Calculated properties

DFT (PBE) predicts that orthorhombic barium chloride(010) (space group Pnma) (slab thickness = 7.1 Å) has an ionization potential (IP) of 7.37 eV. LAK predicts that Al₄AsP₂Sb(010) (space group Cm) (slab thickness = 10.1 Å) has an ionization potential (IP) of 5.50 eV. SevenNet-l3i5 (machine-learned potential) predicts that V(P)⁰ in cubic silver(I) phosphate (32-atom supercell, referenced to the pure elements) has an E_form of 11.48 eV. DFT (PBEsol) gives the (100) surface of WMoN2 (space group Imm2) (7.2 Å film) a work function of 4.28 eV.